Calculated properties

* YInN2 (P3m1): DFT-PBEsol ΔHf -0.82 eV atom⁻¹